{"formula": "C7H4BrF2NO", "sg": "P212121", "xc": "r2SCAN+rVV10", "atomic volume [Å³/atom]": 11.4}